one V atom on a perfect, vacancy-free 1H-WSe2 ML sheet (freestanding) by r2SCAN+rVV10 (remark: this method missed its lab check; the top is a crossing of two electronic states) -> energy at the penetration transition state, referenced to the free atom -0.13 eV, energy of the penetration transition state referenced to bulk V 4.78 eV
one Fe atom on free-standing monolayer 1T-PtSe2 with one Se vacancy in the upper face by RPBE on r2SCAN+rVV10 geometries (remark: the same calculation in r2SCAN+rVV10 missed its lab check; an electronic state is unsure) -> energy at the penetration transition state, referenced to the free atom -2.01 eV, ΔE_TS for passing through the sheet (ref. adatom on pristine sheet) -0.38 eV
Pd adatom on freestanding 1T-PtSe2 (monolayer) with an isolated Pt vacancy by RPBE on r2SCAN+rVV10 geometries (remark: the same calculation in r2SCAN+rVV10 missed its lab check; may not be converged; the highest hop lies on one face, not in the crossing) -> energy at the penetration transition state, referenced to the free atom -1.61 eV, ΔE_TS for passing through the sheet (ref. adatom on pristine sheet) 0.11 eV
isolated Ti atom on a suspended pristine GaS monolayer by HSE06+rVV10 on r2SCAN+rVV10 geometries (remark: the same calculation in r2SCAN+rVV10 missed its lab check; the highest hop lies on one face, not in the crossing) -> energy at the penetration transition state, referenced to the free atom -1.13 eV
Ti/1T-ZrS2 monolayer with one upper-face S monovacancy (one Ti atom, no substrate) by rev-vdW-DF2 on r2SCAN+rVV10 geometries (remark: the same calculation in r2SCAN+rVV10 missed its lab check; may not be converged) -> energy at the penetration transition state, referenced to the free atom -3.51 eV, ΔE_TS for passing through the sheet (ref. adatom on pristine sheet) 1.66 eV
one W atom on free-standing pristine monolayer 1H-MoS2, at 2% biaxial tension by HSE06+rVV10 on r2SCAN+rVV10 geometries (remark: the same calculation in r2SCAN+rVV10 missed its lab check) -> energy at the penetration transition state, referenced to the free atom -2.39 eV
Mg/1T-TiS2 monolayer with one upper-face S monovacancy (one Mg atom, no substrate) by HSE06+rVV10 on r2SCAN+rVV10 geometries (remark: the same calculation in r2SCAN+rVV10 missed its lab check) -> energy at the penetration transition state, referenced to the free atom -0.27 eV, ΔE_TS for passing through the sheet (ref. adatom on pristine sheet) 2.07 eV
freestanding single-vacancy graphene (one C removed) with one H atom on it by r2SCAN+rVV10 (remark: not checked against measurements; roughly relaxed, and needn't be a minimum or a saddle) -> energy relative to the free atom (held at the neck of the widest channel) -3.45 eV